First-principles data

Task: estimate the r2SCAN+rVV10 result for polar orthorhombic (Pca21) ZrO2 with Yb on 18.8% of the cation sites and compensating vacancies on 4.69% of the O sites (stress-free, one quasi-random Zr26Yb6O61 cell) (remark: the polar phase is strongly distorted).
Answer: effective coordination number of Yb 6.8, mean bond length of Yb 2.272 Å, effective coordination number of Zr 6.5, mean bond length of Zr 2.137 Å, effective coordination number of O 3.4 and mean bond length of O 2.156 Å

Task: estimate the r2SCAN+rVV10 result for O-deficient, Yb-doped monoclinic Hf0.5Zr0.5O2 (P21/c), 12.5% of cation sites holding Yb and 3.12% of O sites empty for charge neutrality (fully relaxed, single Hf14Zr14Yb4O62 SQS).
Answer: effective coordination number of Yb 6.5, mean bond length of Yb 2.232 Å, effective coordination number of Hf 6.5, mean bond length of Hf 2.118 Å, effective coordination number of Zr 6.6 and mean bond length of Zr 2.137 Å